formula	case	functional	remark	segregation energy from the same sort of site in bulk TiSi2 (negative if bound) (most stable site) [eV]
N (interstitial) at the C54-TiSi2 (113) twin GB	1.4 solute atoms per nm², with a the shortest axis and c the longest	RPBE	not checked against measurements	-1.73